First-principles data

| formula | case | functional | remark | Bi 4f BE shift referenced to the bismuth-on-germanium defect with charge +1 [eV] |
|---|---|---|---|---|
| Ge-I | bismuth–bismuth defect pair (Bi_Ge–Bi_Ge), at the measured lattice, charge 0, atom: Bi with 6 Ge at 2.66 to 3.21 Å and 1 Bi at 3.30 Å, part of the defect | HSE06 ΔSCF on r2SCAN geometries | such values missed their lab check, which had only other elements; one k-point can split like atoms by about 0.3 eV; the frozen core may make Bi's shifts too large | -0.85 |